crystal & system & method & remark & result \\
\hline
interstitial O in amorphous InGaZnO4 of low density (5.24 g/cm³) & at a site where it rests at charge 0 as a peroxide ion, with O bonded to Zn at 2.11 Å, In at 2.21 Å, and O bonded to Ga at 1.90 Å, In at 2.25 Å, Fermi level at the conduction band minimum, against ½O2 & DFT (r2SCAN) & a learned potential made the glass; not checked against measurements, and a related check on crystals missed; a single hole may be bound too weakly; one site in one model & formation energy at charge -1 -0.04 eV \\
amorphous HfO$_{2}$ with 6.7 F atoms/nm² & surface Hf atom (bonded to 5 O and F, and to N of the adsorbate; 3.3 Å below the adsorbate-free surface's top heavy atom) beside intact adsorbed pyridine, coverage 0.84 × 10¹⁴ cm⁻² & HSE06 ΔSCF on r2SCAN+rVV10 geometries & its lab check passed, but had no case like this; one small patch, and a learned potential made the glass; the surface is metastable, as it has a lower form; its calibration, in a metal, may not carry over; less sure for a transition metal in a compound & Hf 4f7/2 binding energy (referenced to the vacuum level of the adsorbate-free surface, calibrated to one measured line) 22.59 eV \\
surface step CH$_{3}$N(C)CH$_{2}$CHCH$_{2}$* + O* → CH$_{3}$N(C)CH$_{2}$CCH$_{2}$* + OH* on the (111) face of nickel & - & optB88-vdW//rev-vdW-DF2 & the same calculation in rev-vdW-DF2 missed its lab check & ΔE‡ from the separately adsorbed reactants 1.43 eV \\
an isolated pair of neutral Co and Tc atoms & lowest electronic state found, relative to the separate atoms & scalar-relativistic PBE0 & not checked against measurements & interatomic potential energy U(r) at r = 0.6 Å 1000.2 eV; interatomic potential energy U(r) at r = 0.7 Å 534.9 eV; interatomic potential energy U(r) at r = 0.8 Å 298.4 eV; interatomic potential energy U(r) at r = 0.9 Å 173.0 eV; interatomic potential energy U(r) at r = 1 Å 102.3 eV; interatomic potential energy U(r) at r = 1.1 Å 60.33 eV \\